First-principles data

DFT (PBEsol) predicts that SnGe7C2 (I-4m2) (+1.5% uniaxial strain along [100]) (remark: doubtful) has a density of states within about 0.2 eV of the Fermi level of 0.174 states/eV per atom.
hybrid DFT (HSE06) predicts that Ba₂SH₂ (I4/mmm) (lattice fixed to that of Ra₂SH₂) has an onset of strong absorption (10 per μm) of 4.070 eV, a reflectance at 589 nm of 12.78 %, a refractive index at 589 nm of 2.113, an extinction coefficient at 589 nm of 0.000, a refractive index at 193 nm of 2.168 and an extinction coefficient at 193 nm of 1.663.
r2SCAN+D4 gives carbon dioxide phase III a formation energy of -1.40 eV/atom.
MS2 predicts that Zr₆CrAs₂ (P6̄2m) (at 10 gigapascals) has a density of states within about 0.2 eV of the Fermi level of 0.752 states/eV per atom.
hybrid DFT (HSE06) gives Cd₅Zn₂Se₂Te₅ (R3m) (+2.4% [0001] uniaxial strain, lateral dimensions fixed) a theoretical band gap of 0.94 eV.
hybrid DFT (HSE06) predicts that CoNi₄Al₅ (P3m1) has a density of states within about 0.2 eV of the Fermi level of 0.305 states/eV per atom, a spin polarisation near the Fermi level of -17.51 % and a largest spin moment on one atom of 1.817 μB.
rVV10 predicts that Al3GaS4F4 (P3m1) has a volume of 19.3 Å³/atom.
HSEsol predicts that Zr₅CrN₆ (C2/m) (remark: not the ground state) has a magnetic moment of 0.23 μB/atom.
r2SCAN+D3(BJ) gives LuCuMgAs2 (P3m1) a theoretical smallest direct gap of 1.535 eV.
HSEsol predicts that InGaS₂ (P3m1) has a theoretical smallest direct gap of 1.945 eV and a hole mass (harmonic mean over directions) of 0.456 m_e.
PET-OMat-S (machine-learned potential) predicts that Zr₃GaC (Pm3̄m) has a bulk modulus of 137 GPa.
DFT (r2SCAN) predicts that TaMnPd6 (P4/mmm) has a magnetic moment of 0.58 μB/atom.
HSE12s predicts that MnNiTe₂O₈ (P3̄m1) (lattice fixed to that of MnNiSe₂O₈) has a largest spin moment on one atom of 4.534 μB.
r2SCAN+rVV10 gives TiMn2Se6 (P-3m1) (at 4 GPa) a lattice constant a of 3.508 Å, a lattice constant c of 16.56 Å, a density of 5.942 g/cm³, a mean distance to the nearest neighbour of 2.481 Å, a shortest distance from Ti to its first shell of neighbours of 2.532 Å and a longest distance from Ti to its first shell of neighbours of 2.532 Å.
DFT (PBEsol) gives AgCu₂PS₄ (I4̄2m) a theoretical smallest direct gap of 1.277 eV.
DFT (r2SCAN) gives ZrPtSn₂S₈ (C2/m) a formation energy of -0.76 eV/atom.